Calculated properties

According to r²SCAN, SrMnSbF (space group P4/nmm, tetragonal) has an average second-order on-site IFC of Sr atoms of 81 N/m, an average second-order on-site IFC of Mn atoms of 91 N/m, an average second-order on-site IFC of Sb atoms of 112 N/m and an average second-order on-site IFC of F atoms of 62 N/m.

According to r²SCAN, MnFe₃Te₄ (space group Cm, monoclinic) (temp. 300 K) has a wavenumber below which modes carry 50% of the heat in a polycrystal with 100 nm grains of 34 1/cm and a wavenumber below which modes carry 90% of the heat in a polycrystal with 100 nm grains of 60 1/cm.

According to r²SCAN, LaYO₂(O₂) (space group Cm, monoclinic) has an average vibrational frequency of the lanthanum atoms of 151 1/cm, an average vibrational frequency of the yttrium atoms of 182 1/cm and an average vibrational frequency of the oxygen atoms of 385 1/cm.

According to r2SCAN+U+rVV10, Rb2MnCl4 (space group I4/mmm) has an rms atomic displacement of rubidium per Cartesian direction at 0 K of 0.057 Å, an rms atomic displacement of manganese per Cartesian direction at 0 K of 0.050 Å and an rms atomic displacement of chlorine per Cartesian direction at 0 K of 0.066 Å.

According to r2SCAN with spin–orbit coupling, conduction electrons in BiGeF₇ (space group P2₁, monoclinic) has a 900 K Seebeck coefficient when doped to 1e+18 carriers per cubic centimeter of -716 uV/K, a 900 K Seebeck coefficient when doped to 1e+19 carriers per cubic centimeter of -518 uV/K, a 900 K Seebeck coefficient when doped to 1e+20 carriers per cubic centimeter of -324 uV/K and a 900 K Seebeck coefficient when doped to 1e+21 carriers per cubic centimeter of -152 uV/K.

At the r2SCAN and PBEsol+U level, NiScON (space group P4/mmm) shows a wavenumber of the most intense infrared band of 410 1/cm, an IR intensity of the most intense mode of 2015 km/mol, a total integrated IR intensity of 5140 km/mol and a maximum polar-mode LO frequency ω_LO of 644 1/cm.

At the r²SCAN level, LaNiIn4 (space group Cmcm) shows an upper limit of the phonon spectrum of 217 1/cm, a phonon band centre of 111 1/cm, a T_D derived from the average phonon frequency of 214 K, a width of the widest forbidden frequency range between phonon bands of 13 1/cm, a zero-point energy of 20.7 meV per atom and a specific heat c_v at 298 K of 0.222 J g⁻¹ K⁻¹.

According to r2SCAN+rVV10, CaMn₂Sb₂ (space group P3̄m1, trigonal) (temp. 300 K) has a wavenumber below which modes carry 50% of the heat in a polycrystal with 100 nm grains of 59 1/cm and a wavenumber below which modes carry 90% of the heat in a polycrystal with 100 nm grains of 112 1/cm.

At the r²SCAN level, SrMg2F6 (space group P-31m) (at 300 K) shows a phonon thermal conductivity of 5.4 W/(m·K), a phonon thermal conductivity of the isotopically pure crystal of 5.4 W/(m·K), a lattice thermal conductivity of a polycrystal with 100 nm grains of 4.1 W/(m·K), a lattice contribution to the thermal diffusivity of 2.1 mm²/s, a C_V per unit volume of 2.55 MJ/(m³ K) and a heat-capacity-weighted anharmonic linewidth-to-frequency ratio in percent of 2.3.

At the r²SCAN level, monoclinic sodium azide shows a lattice vibrational free energy at 50 K of 96 meV per atom, a lattice vibrational free energy at 100 K of 94 meV per atom, a lattice vibrational free energy at 200 K of 81 meV per atom, a lattice vibrational free energy at 298 K of 61 meV per atom, a lattice vibrational free energy at 600 K of -33 meV per atom and a lattice vibrational free energy at 1000 K of -209 meV per atom.

At the HSE level, PbZrF₆ (lead hexafluorozirconate) (space group Cmme, orthorhombic) shows an ε_∞ of 2.76, an optical index n of 1.66, a birefringence of 0.019, an electronic zero-frequency reflectivity R(0) of 0.062 and an α_e of 9.96 Å³ per formula unit.

At the r²SCAN level, Sr₂CaAl₂P₄ (space group C2/m, monoclinic) (temp. 300 K) shows a median heat-carrier speed in the least thermally conductive direction of 2.3 km/s and a median lifetime of heat-carrying phonons along the direction of lowest thermal conductivity of 11 ps.